Computed values

At the DFT (r2SCAN) level, MgSc3O4 (Pm-3m) shows a volume per atom of 10.8 A^3/atom. At the DFT (r2SCAN) level, LaSn$_{2}$ (Cmmm, no. 65) shows a volume per atom of 29.7 A^3/atom.